Simulation summary

trigonal Ca2IrZn6 in P-3m1, (10-10) surface plane, 9.6 Å slab by LDA (remark: doubtful: it includes the strain energy of another functional's geometry) => E_surf 1.32 J m-2